Calculated properties

Q: What does r2SCAN meta-GGA give for an O atom (bonded to 3 In and 1 Ga; 3.47 Å from the defect) at an O vacancy holding two H (charge +2; as one H on metal and a hydroxyl; the missing O was bonded to 1 In and 2 Ga; nearest metals In at 1.8 Å, Ga at 1.8 Å, Ga at 2.7 Å, Ga at 2.9 Å and Ga at 3.5 Å) in amorphous oxide of In and Ga in the atomic ratio 3:1 (remark: such values missed their lab check; a learned potential made the glass)?
A: The NQCC C_Q for ¹⁷O is -2.52 MHz and the asymmetry parameter of the nuclear quadrupole interaction is 0.61.